DFT results

| crystal | space group | functional | G_H [GPa] | isotropic Young's modulus in the Voigt–Reuss–Hill (VRH) scheme [GPa] | elastic constant C11 [GPa] | elastic constant C12 [GPa] | elastic constant C13 [GPa] | elastic constant C33 [GPa] |
|---|---|---|---|---|---|---|---|---|
| Al1 Mo3 Ru2 | P4/mmm | PET-OMat-S (machine-learned potential) | 90.42 | 239.5 | 397.9 | 97.60 | 199.3 | 260.8 |